r2SCAN+rVV10 with HSE06 band edges + a polaron self-interaction correction gives substitutional Na on the Al site in tetragonal ordered AlSb0.5As0.5 (space group P-4m2, tetragonal) (atomically ordered alloy, each species in equilibrium with its pure elemental phase) (remark: not checked against measurements) a formation energy with Fermi level in mid gap of 1.82 eV and a most stable charge with Fermi level in mid gap of -1 e.

rev-vdW-DF2 with HSE06 band edges gives Ir on Ga's site in Ga7AlAs8 (space group F-43m) (an ordered alloy, on the 4a site with 4 As neighbours at a mean 2.46 Å, with the pure elements as reservoirs) (remark: not checked against measurements) a formation energy with Fermi level in mid gap of 2.22 eV and a most stable charge with Fermi level in mid gap of 0.00 e.